PBEsol predicts that Sc₂C (scandium carbide) in Fd-3m, cubic has a formation energy of -0.49 eV/atom.

HSE06 predicts that Y₂ScGaC (yttrium scandium gallium carbide) in P4/mmm, tetragonal (remark: doubtful: it includes the strain energy of another functional's geometry) has a formation energy of -0.68 eV/atom.